Simulation summary

Rb2MgBr4 in I4/mmm
functional: r2SCAN+rVV10
ΔE_f: -1.9 eV per atom

Na₂CO₃ in Cc
functional: r2SCAN
ΔE_f: -1.9 eV per atom
expt.: Na2CO3 (C2/m): formation enthalpy = -1131 kJ/mol (298 K)

sp-BeP₂N₄
functional: HSE06
ΔE_f: -0.6 eV per atom

PbNb2CCl2 in P-3m1
functional: r2SCAN+rVV10
ΔE_f: -1.0 eV per atom

InPtPa in P-62m
functional: r2SCAN
ΔE_f: -0.8 eV per atom

La3NpO8 in C2/c
functional: r2SCAN
ΔE_f: -3.4 eV per atom

Cr₂NiSe₂S₂ in C2/m
functional: r2SCAN+rVV10
ΔE_f: -0.8 eV per atom

Ti₆AlC₂H in R3m
functional: r2SCAN
ΔE_f: -0.6 eV per atom

Y3TiBi5 in P63/mcm
functional: r2SCAN+rVV10
ΔE_f: -0.8 eV per atom

AgBaGe₃ in I4mm
functional: r2SCAN
ΔE_f: -0.3 eV per atom

Sb₂Se₂S in P2₁/m
functional: r2SCAN
ΔE_f: -0.3 eV per atom

hexagonal LaO₃H₃
functional: PBEsol
ΔE_f: -2.0 eV per atom
expt.: formation enthalpy = -1410 kJ/mol, or -2.0877 eV/atom (298.15 K)

PtIrLi₂ in Imm2
functional: r2SCAN
ΔE_f: -0.4 eV per atom

Bi₅Hg₂Li₅ in P4/mmm
functional: r2SCAN+rVV10
ΔE_f: -0.3 eV per atom

tetragonal SnPbF₄
functional: HSE06
ΔE_f: -2.3 eV per atom

RhOs₂ in P6₃/mmc
functional: r2SCAN
ΔE_f: 0.0 eV per atom

AlAuGeSe₄ in C2
functional: r2SCAN
ΔE_f: -0.5 eV per atom

VBaO₃F in Pnma
functional: r2SCAN
ΔE_f: -3.1 eV per atom

BeLi₂Ge in P6₃/mmc
functional: r2SCAN
ΔE_f: -0.3 eV per atom

Tc₃Re in P-6m2
functional: r2SCAN
ΔE_f: 0.0 eV per atom

TiBaO₃ in Cmc2₁
functional: r2SCAN+rVV10
ΔE_f: -3.5 eV per atom
expt.: TiBaO3 (P4mm): formation enthalpy = -1659.8 kJ/mol (298 K)

ThAsSe in P4/nmm
functional: PBEsol
ΔE_f: -1.5 eV per atom

KGeSiH in P3m1
functional: r2SCAN
ΔE_f: -0.2 eV per atom

BiAgAs₂S₆ in P312
functional: HSE06
ΔE_f: -0.1 eV per atom